{"formula": "Sn2OF2", "sg": "C2/m", "case": "-2.25% uniaxial strain along [001]", "xc": "rev-vdW-DF2", "energy relative to the unstrained structure [meV atom⁻¹]": 1.010, "tension-positive uniaxial stress [GPa]": -0.681}
{"formula": "In2PAs", "sg": "I-42d", "xc": "GFN1-xTB (tight binding)", "softest optical mode frequency at q = 0 (negative if unstable) [cm⁻¹]": 32.18}